DFT results

Compound	System	Functional	Remark	Result
amorphous In-Ga-Zn oxide (In:Ga:Zn = 1:2:1)	O atom (neighbours Ga at 1.82 Å (which has 4 O), Zn at 1.93 Å (4 O), In at 2.18 Å (6 O), Zn at 2.37 Å (5 O)), defect-free, quenched sample 3, 1 eV broadening, energy scale calibrated to ZnO's measured peak	r2SCAN with a full core hole	such values missed their lab check; a learned potential made the glass	onset of the O K-edge absorption (where the cross-section reaches 0.25 Mb) 532.23 eV; centroid of the O K-edge absorption (over 528 to 548 eV) 538.64 eV; peak energy of the O K-edge absorption (1st of 4 peaks) 533.6 eV; peak energy of the O K-edge absorption (2nd of 4 peaks) 535.5 eV; peak energy of the O K-edge absorption (3rd of 4 peaks) 537.8 eV; peak energy of the O K-edge absorption (4th of 4 peaks) 545.5 eV
an isolated pair of neutral Zn and Te atoms	lowest electronic state found, relative to the separate atoms	scalar-relativistic PBE0	not checked against measurements	interaction energy (0.7 Å apart) 735.4 eV; interaction energy (0.8 Å apart) 449.0 eV; interaction energy (0.9 Å apart) 272.8 eV; interaction energy (1 Å apart) 166.3 eV; interaction energy (1.1 Å apart) 103.0 eV; interaction energy (1.2 Å apart) 64.94 eV
cation-codoped polar orthorhombic ZrO₂ containing Sc (6.25% of cation sites) and Ta (6.25% of cation sites)	no applied stress, random alloy modelled by one Zr₂₈Sc₂Ta₂O₆₄ SQS, single-domain, axis convention: 1 the longest axis, 3 parallel to P on the fluorite-referenced branch	LDA	not checked against measurements	elastic constant C11 399 GPa; elastic constant C22 392 GPa; elastic constant C33 373 GPa; elastic constant C23 132 GPa; elastic constant C13 126 GPa; elastic constant C12 163 GPa
cation-codoped polar orthorhombic HfO₂ containing La (3.12% of cation sites) and Ta (3.12% of cation sites)	no applied stress, random alloy modelled by one Hf₃₀LaTaO₆₄ SQS, single-domain, axis convention: 1 the longest axis, 3 parallel to P on the fluorite-referenced branch	PBEsol	not checked against measurements	elastic constant C44 89 GPa; elastic constant C55 88 GPa; elastic constant C66 128 GPa
gaseous Ni(MeCp)H	name: hydrido(methylcyclopentadienyl)nickel	ωB97M-V//ωB97X-D3(BJ)	-	ground-state spin multiplicity 3
a-Ga-Zn-O (cation ratio Ga:Zn = 1:5)	Zn atom (bonded to 4 O; 2.57 Å from the defect) at interstitial H (charge -1; as a hydroxyl; nearest metals Zn at 2.5 Å, Zn at 2.6 Å, Zn at 2.7 Å, Zn at 3.0 Å and Zn at 3.0 Å)	r2SCAN	such values missed their lab check; a learned potential made the glass; it may ionize in a larger cell; metals trap two of the electrons, and in HSE06 such forms are almost never as stable as charge +1	quadrupole coupling C_Q of ⁶⁷Zn 22.0 MHz; field-gradient asymmetry η 0.17
AlEt3 adsorbed on amorphous SiO2 with 4.1 OH per nm²	molecular adsorption, coverage 0.69 nm⁻²	HSE06-D3//r2SCAN+rVV10	the same calculation in r2SCAN+rVV10 missed its lab check; one small patch, and a learned potential made the glass; counts from the monomer, though the vapour can be largely dimers; the surface is metastable, as it has a lower form; at best metastable, as a reacted form is lower in r2SCAN+rVV10	adsorption energy (negative if bound) -1.23 eV
reaction of SiH(CH₃)₃ with N₂H₄ to form SiH(CH₃)₂(NHNH₂) and CH₄ in the gas phase	-	transition-state theory with Eckart tunneling on PW6B95-D3(BJ)//ωB97X-D3(BJ)	the same calculation in ωB97M-V missed its lab check on rates	log10 of the rate constant in cm³ molecule⁻¹ s⁻¹ (100 °C, high-pressure limit) -40.9; log10 of the rate constant in cm³ molecule⁻¹ s⁻¹ (200 °C, high-pressure limit) -35.2; log10 of the rate constant in cm³ molecule⁻¹ s⁻¹ (300 °C, high-pressure limit) -31.5; log10 of the rate constant in cm³ molecule⁻¹ s⁻¹ (400 °C, high-pressure limit) -28.8